Computed values

When the Ti–H complex (Ti<sub>Hf</sub>–H<sub>i</sub>) in ordered Hf<sub>0.5</sub>Zr<sub>0.5</sub>O<sub>2</sub> in Pc (an ordered alloy) is calculated with HSE06 (remark: shallow levels aren't counted), the highest stable charge is 2 e and the lowest stable charge is -3 e.

We ran HSE06 on Sr on Hf's site next to interstitial F in monoclinic HfO2 in P21/c (remark: Sr_Hf–F_i(0) can rearrange into a lower defect; the host may rearrange around Sr_Hf–F_i(0); Sr_Hf–F_i can rearrange into a lower defect; shallow levels aren't counted) and found that its highest stable charge is 0 e.

When the Be–Ga complex (BeSi–GaSi) in 4H-SiC in P6<sub>3</sub>mc is calculated with HSE06 (remark: shallow levels aren't counted), the highest stable charge is 0 e and the lowest stable charge is -3 e.

We ran HSE06 on F on N's site next to In on Ga's site in wurtzite GaN in P63mc (remark: shallow levels aren't counted) and found that its highest stable charge is 2 e and its lowest stable charge is 0 e.